DFT results

Compound, Case, Functional, Remark, Result
Zn_2 on clean α-Al2O3(0001), "most stable configuration found, no reaction with the surface", DFT-PBEsol, the same calculation in r2SCAN+rVV10 missed its lab check; a much lower form may have been missed, binding energy per atom against isolated adatoms (positive if bound) 0.22 eV; energy to detach one atom as an isolated adatom 0.45 eV; energy per atom relative to the bulk metal 1.07 eV; binding energy per atom against free atoms (positive if bound) 0.51 eV
hydroxylated (101) face of α-cristobalite SiO2 with 4.9 OH nm⁻² present as single silanols, "band of the rock of CH3 bonded to N (mixed with the antisymmetric deformation of CH3 bonded to N; the 2nd highest in wavenumber of 5 such; one mode per cell) at the reacting site after the step O-H* + SiMe2(NMe2)2 → O-SiMe(NMe2)2* + CH4, A_cell = 1.6 nm²", r2SCAN+rVV10, such values missed their lab check in r2SCAN+rVV10; the product may have lower forms, harmonic wavenumber 1288 cm-1